When HgHf(PO₄)₂ (space group C2/m) is calculated with HSE06 hybrid DFT, the calculated direct band gap is 5.17 eV, the crystallographic density Dx is 5.03 g/cm3 and the energy above the lowest-energy combination of other phases is -21 meV/atom. When stannite-type Cu₂HgSiTe₄ is calculated with HSE06 hybrid DFT, the calculated direct band gap is 0.88 eV. We ran PBE0 on RbCdZrF₇ (space group Cmcm) and found that its calculated direct band gap is 8.23 eV, its crystallographic density Dx is 4.28 g/cm3 and its energy above the lowest-energy combination of other phases is -18 meV/atom. When NaHoO₂ (space group R-3m) is calculated with HSE06 hybrid DFT (remark: 4f levels left out), the calculated direct band gap is 5.80 eV.